formula; symmetry; system; functional; remark; result
gaseous WOI2; -; name: diiodooxotungsten; ωB97M-V//ωB97X-D3(BJ); -; "W 5d character of the excess-electron orbital in the relaxed anion 73 %; W 6s character of the excess-electron orbital in the relaxed anion 24 %; rms radius of the anion orbital holding the extra electron after geometry relaxation 1.6 angstrom"
the gas-phase dissociation InMe2(CF3) → InMe2 + CF3; -; -; ωB97M-V//ωB97X-D3(BJ); not checked against measurements; BDE(0 K) 2.90 eV
tetragonal (P42/nmc) Hf0.5Zr0.5O2 doped with Al on 6.25% of the cation sites, with compensating vacancies on 1.56% and uncompensated vacancies on 1.56% of the O sites; -; cell and ions relaxed to zero stress, single Hf15Zr15Al2O62 SQS cell; GGA-PBEsol; the same calculation in r2SCAN+rVV10 missed its lab check; ΔE relative to the polar Pca2_1 phase 23.4 meV per formula unit
CH4 adsorbed on bare β-Si3N4(0001); -; coverage 0.67 per nm², intact; r2SCAN+rVV10; "the surface is metastable, as it has a lower form; at best metastable, as a reacted form is lower in r2SCAN+rVV10"; "sum of the net atomic Bader charges over the adsorbate 0.03 e; vacuum-level change caused by the adsorbate -0.43 eV"
orthorhombic rubidium tantalate; Amm2; -; HSE06 on r2SCAN+rVV10 geometries; one mode may be slightly unstable; theoretical VBM–CBM gap 3.60 eV
clean RuAl(110) with adsorbed TiCl4; -; undissociated, 1.00 molecules/nm²; r2SCAN+rVV10; "partly dissociated, with a bond stretched by over 18%; at best metastable, as a reacted form is lower in r2SCAN+rVV10"; "sum of the net atomic Bader charges over the adsorbate -1.03 e; Φ(with adsorbate) − Φ(without adsorbate) 0.18 eV"
zinc blende gallium antimonide; -; Al_{Ga}, atoms exchanged with reservoirs of the pure elements; r2SCAN+rVV10 with HSE06 band edges; "an unsure finite-size correction; not checked against measurements"; "formation energy for EF in the middle of the band gap -0.03 eV; q minimizing the formation energy E_f(q) at EF = Eg/2 above the VBM 0.00 e"
rutile tin dioxide; -; Mg_{Sn}, most stable configuration of each charge state; DD-r2SCAN; not checked against measurements; "minimum eigenvalue of the elastic dipole tensor P(q = -2), electron chemical potential at the VBM (positive for a defect that expands the host) 0.6 eV; intermediate principal component of the defect elastic dipole in charge state -2, Fermi energy at the valence-band maximum, positive for a defect that expands the host 0.7 eV; largest principal elastic dipole component, q = -2, Fermi level referenced to and set at the VBM (positive sign for lattice dilation) 5.1 eV"
4H-silicon carbide; P6_3mc; S_{Si}, k configuration on the Si sublattice, M(q = -1) = 1 μ_B, M(q = -2) = 0 μ_B; HSE06; -; "configuration coordinate displacement ΔQ for the -1/-2 transition 1.28 amu^½ Å; max. atomic displacement, -1/-2 0.27 angstrom"
the aqueous cleavage of the Ti-N bond of Ti(OH)3-NHTi(OH)3 (a cluster model of the oxidised surface of a nitride of Ti) by H2PO4⁻; -; 3 further explicit waters, etchant at 1 mol/L, a path on which the metal first binds the new group; r2SCAN-D4/SMD//B3LYP-D4; "this method missed its lab check; the metal has fewer neighbors than in many solids, so may react far more easily than its film; the metal may hold too few waters; ωB97M-V's barriers on metals are below measured ones; forms with a further bridge, which can be much lower, were left out"; "largest free energy barrier at 25 °C measured from the reactants or any preceding minimum 22.1 kJ mol⁻¹; log₁₀(k_TST/s⁻¹) per bond (25 °C, [etchant] = 1 M) 8.9"
tetragonal molybdenum disilicide; I4/mmm; (103) cleavage, C11b phase, cleavage at an interlayer spacing of 2.00 Å, mixed Mo/Si termination on both faces; r2SCAN+rVV10 on r2SCAN geometries; "not checked against measurements; r2SCAN probably overstates the clean faces' magnetism"; "relaxed W_sep (1×1 cell, total for the two surfaces) 5.40 J m-2; rigid W_sep (both faces together, unrelaxed) 5.64 J m-2; rigid-block cohesive strength estimated at the separation of maximum traction in r2SCAN 45.1 GPa"
gaseous PdI2⁺; -; doublet, rearranged, cation of: palladium diiodide; ωB97X-D3(BJ); -; "harmonic vibrational frequency of mode 1 of 3 (ascending order) 122 cm^-1; harmonic vibrational frequency of mode 2 of 3 (ascending order) 146 cm^-1; harmonic vibrational frequency of mode 3 of 3 (ascending order) 245 cm^-1"
the gas-phase dissociative electron attachment e⁻ + InH2(NH2) → InH(NH2)⁻ + H; -; -; r2SCAN-D4//ωB97X-D3(BJ); "not checked against measurements; a structure keeps a stray imaginary mode"; reaction threshold energy from thermochemistry at 0 K 1.49 eV
the gas-phase dissociative ionization e⁻ + CuEt → Cu⁺ + C2H5 + 2 e⁻; -; -; PBE0-D3(BJ)//ωB97X-D3(BJ); not checked against measurements; reaction threshold energy from thermochemistry at 0 K 10.04 eV
solution-phase equilibrium C4H4O5²⁻ + [Cu(H2O)6]²⁺ ⇌ [Cu(C4H4O5)(H2O)5]⁰ + H2O (solvent: water); -; ligand, in any protonation state: L-malate; ωB97M-V/C-PCM//B3LYP-D4 with no outer waters; the same calculation in ωB97M-V/SMD missed its lab check; binding constant expressed as log10 K at 25 °C 21.3
ZrO2 (polar orthorhombic, No. 29) doped with Ga on 3.12% of cation sites and F on 1.56% of anion sites; -; zero stress, one Zr31GaO63F SQS supercell, best unconstrained minimum-energy path found for switching 32 f.u.; GGA-PBEsol; not checked against measurements; ferroelectric switching barrier 33.5 meV per formula unit
nitrogen-on-oxygen substitutional defect in amorphous indium-gallium-zinc oxide (In:Ga:Zn molar ratio of 10:1:1); -; O site, first-shell In at 2.09, 2.15, 2.26 and 2.42 Å in the undefected cell; HISS; "a learned potential made the glass; not checked against measurements, and a related check on crystals missed; a single hole may be bound too weakly; one site in one model"; "acceptor level (0/1−) below Ec 0.87 eV; acceptor ionization energy (0/1−) 2.12 eV"
gaseous TaEtCl⁺; -; triplet, rearranged, cation of: chloro(ethyl)tantalum; ωB97X-D3(BJ); -; "shortest Ta–C interatomic distance 2.070 angstrom; interatomic distance d(Ta-Cl) 2.212 angstrom"
CSL Σ3 asymmetric tilt grain boundary (11 11 -1)/(115), common axis [1-10], in fcc rhodium; -; -; r²SCAN; -; radius of the largest interstitial hole, to the nearest nucleus 2.10 angstrom
Cu substituting for W at the coincidence interface of tetragonal WSi2(110) with Ti-terminated TiN(111); -; area per solute 0.71 nm², supercell with 4:9 surface cells, rotation angle 0.2°, in-plane strains in TiN of 1.2% and 0.4%; RPBE; "not checked against measurements; an idealized interface, with no sites tried inside the TiN"; segregation energy at the most stable site, relative to a substitutional site in bulk WSi2 (negative = favorable segregation) -2.12 eV
Al(CH3)3* on Al-terminated Al3Ta(110); -; -; rev-vdW-DF2; "this method missed its lab check; some starts fell apart, so it may be short-lived"; "E_ads (negative if bound) -1.18 eV; E_f [reference phases: Al(s), CH4(g), H2(g)] 0.83 eV"
bixbyite indium oxide; -; Cu_{In}, charge -1, spin 1/2, on the In site with 6 O at a mean 2.19 Å, about C2 symmetry, nucleus: In with 6 O at 2.11 to 2.22 Å, 3.4 Å from the atom with the most spin, mean of 2 alike; PBEsol on HSE06 geometries; -; "NQCC of ¹¹⁵In 140 MHz; spin density integrated over the atom's Voronoi cell -0.001 electrons"
[V(OH)2(H2O)4]+ in aqueous media; -; octahedrally coordinated, triplet spin state; ωB97M-V/SMD//B3LYP-D4 with no outer waters; -; "IAO partial charge of V 1.43 e; mean IAO fragment charge per hydroxido ligand -0.52 e; mean IAO partial charge on the H₂O ligands 0.15 e; charge of the most positive hydrogen atom in the intrinsic atomic orbital basis 0.439 e; V spin population 2.00"
gaseous Ni(HCOO)Cl; -; -; PW6B95-D3(BJ)//ωB97X-D3(BJ); the singlet is spin-contaminated, so the true gap may be twice this; singlet energy relative to the triplet 37.4 kJ mol⁻¹